DFT results

hexagonal La2O3 (P-3m1), O vacancy, charge -2, spin 1, on the O site with 4 La at a mean 2.39 Å, about C3v symmetry, nucleus: La with 7 O at 2.37 to 2.77 Å, 6.02 Å from the atom with the most spin
functional: PBEsol on HSE06 geometries
remark: hardly checked against measurements for such a metal; the orbital term is left out, and may be large; the isotropic part lacks core polarization
isotropic ¹³⁹La hyperfine coupling a: -54.7 MHz
axial ¹³⁹La hyperfine coupling b (A∥ = a + 2b): -4.83 MHz